First-principles data

- monoclinic CaZrSiO5(100) surface (space group C2/c), O-terminated, with O and CaZrSiO beneath, from the bulk band edges: DFT (r2SCAN) ionization potential 7.3 eV
- tetragonal ZnSb2O6 (space group P4_2/mnm), Pr-for-Zn substitution, in the growth that favours it most: r2SCAN with HSE06 band edges formation energy (E_F = E_g/2) 1.15 eV
- tetragonal GdCoSi3(100) surface (space group I4mm), GdCoSi3-terminated, with GdCoSi3 beneath: DFT (r2SCAN) scalar surface stress ½ Tr f (positive if tensile) 2.2 N/m
- parawollastonite (CaSiO3), F-for-O substitution, site 4e at 0.24 0.63 0.01, in the growth that favours it most: r2SCAN with HSE06 band edges charge-state +1 formation energy (E_F at the VB maximum) -2.96 eV, charge-state 0 formation energy (E_F at the VB maximum) 2.49 eV, charge-state -1 formation energy (E_F at the VB maximum) 6.83 eV
- monoclinic Ti2Te3Se(001) surface (space group Pm), Te-terminated, with Se beneath and, on the other side, terminated by 2 Te, with 2 Ti beneath: r2SCAN+rVV10 mean surface excess energy per unit area 0.18 J/m^2, cleavage energy per unit area 22.3 meV Å⁻², mean surface stress (f_xx + f_yy)/2 (tension positive) 0.1 N/m
- beta-Zr2N2S(10-12) surface, Zr-terminated, with N beneath: DFT (r2SCAN) surface energy σ 1.7 J/m^2
- trigonal BaMg2FeH8(10-10) surface (space group P-3m1), MgH2-terminated, with 2 H beneath: DFT (r2SCAN) height of occupied surface states above the valence-band maximum (VBM) 0.15 eV, scalar surface stress ½ Tr f (positive if tensile) 0.8 N/m
- Mg2GeO4 (space group Pnma), Li on Mg's site, site 4a at 0 0 0, in the growth that favours it most: r2SCAN with HSE06 band edges (remark: further charges may be stable) formation energy (E_F = E_g/2) 0.70 eV
- monoclinic Bi4Ti3O12, Ti vacancy, site 2a at 0.58 0.25 0.36, in the growth that favours it most: r2SCAN with HSE06 band edges charge-state +2 formation energy (E_F at the VB maximum) 3.41 eV, charge-state +1 formation energy (E_F at the VB maximum) 3.99 eV, charge-state 0 formation energy (E_F at the VB maximum) 4.62 eV, charge-state -4 formation energy (E_F at the VB maximum) 9.31 eV
- BaCu2Se2 (space group Pnma), Se vacancy, site 4c at 0.34 0.25 0.46: r2SCAN with HSE06 band edges E(2+/0) - E_VBM 0.35 eV, E_CBM - E(2+/0) 1.34 eV, acceptor ionization energy (0/-) 1.40 eV, E_CBM - E(0/-) 0.28 eV, E(-/2-) - E_VBM 1.66 eV, E_CBM - E(-/2-) 0.03 eV
- orthorhombic Rb2UF6(010) surface (space group Cmcm), terminated by 2 F, with 2 Rb beneath: r2SCAN+U change in distance of the outermost F atoms from the slab midplane on relaxation -0.13 Å
- orthorhombic LiTaO3 (space group Pnma), Ta vacancy: r2SCAN with HSE06 band edges ZPL (e⁻ capture at q = -4) 2.46 eV, Franck–Condon shift for electron capture at charge -4 1.36 eV, average phonon energy ⟨ħω⟩ for electron trapping at a defect of charge -4 63 meV, lower bound on the electron–phonon coupling strength (Huang–Rhys S) for electron capture at defect charge -4 21.5, classical electron capture barrier for charge state -4 0.22 eV, luminescence band maximum for radiative capture of an electron by the defect with charge -4 1.10 eV
- Heusler HoPd2Sn(111) surface, terminated by a half layer of Ho, with Pd beneath: DFT (r2SCAN) change in distance of the outermost Ho atoms from the slab midplane on relaxation -0.21 Å
- B-V2O5(100) surface (space group C2/c), O-terminated, with V beneath, from the bulk band edges: DFT (r2SCAN) ionization potential 9.0 eV
- double perovskite La2MgTiO6, Mg vacancy, in the growth that favours it most: r2SCAN with HSE06 band edges charge-state +4 formation energy (E_F at the VB maximum) 0.28 eV, charge-state +2 formation energy (E_F at the VB maximum) 1.74 eV, charge-state +1 formation energy (E_F at the VB maximum) 3.01 eV, charge-state 0 formation energy (E_F at the VB maximum) 4.18 eV, charge-state -2 formation energy (E_F at the VB maximum) 5.93 eV
- monoclinic SrCa3Hf4O12 (space group Pm), Li-for-Sr substitution: r2SCAN with HSE06 band edges (remark: further charges may be stable) ZPL (e⁻ capture at q = 0) 5.16 eV, Franck–Condon shift for electron capture at charge 0 1.22 eV, average phonon energy ⟨ħω⟩ for electron trapping at a defect of charge 0 47 meV, lower bound on the electron–phonon coupling strength (Huang–Rhys S) for electron capture at defect charge 0 25.8, classical electron capture barrier for charge state 0 3.18 eV, luminescence band maximum for radiative capture of an electron by the defect with charge 0 3.94 eV